| formula | symmetry | case | experiment | theory | remark | electron affinity [eV] |
|---|---|---|---|---|---|---|
| GaAlSb₂ (010) surface | Cm | 11.0 Å film | - | DFT-LDA | - | 4.15 |
| InAlSb2 | P3m1 | (11-20) surface, 9.1 Å film | - | DFT (PBEsol) | - | 3.93 |
| MgO (110) surface | Fm-3m | 8.9 Å film | MgO (Fm-3m): electron affinity 1.2 eV | DFT (PBEsol) | - | 2.62 |
| InGaSe2 | P-3m1 | sheet, 2 layers | - | DFT-LDA | - | 4.79 |
| WMoSe4 | Pmmn | sheet, 5 layers | - | r2SCAN+D3(BJ)-ATM | - | 3.98 |
| SnPb₂S₃ (001) surface | Immm | 12.4 Å film | - | HSEsol | - | 3.21 |
| Sn₂S₃Se | Pm | two-dimensional structure, 2 layers | - | HSE06@PBE | doubtful | 5.27 |
| WS₂ | - | V_W⁰ in a sheet, 36-atom cell | - | DFT (PBE) | - | 5.39 |
| Al₂NP (11-20) surface | P3m1 | 5.2 Å film | - | HSE06 hybrid DFT | - | 3.58 |
| 4H-SnS2 | P63mc | sheet, 3 layers | SnS2 (P-3m1): electron affinity 4.16 eV (single crystal, 300 K, slight surface contamination, possible band bending, XPS and IPES) | HSE06 hybrid DFT | - | 5.11 |
| ZB GaAs (110) surface | - | 10.2 Å film | electron affinity 4.07 eV (single crystal, (110) face, photoelectric threshold minus gap) | HSE06@PBE | - | 3.81 |
| CsKBr₂ (11-20) surface | R-3m | 7.5 Å film | - | PW91 | - | 1.78 |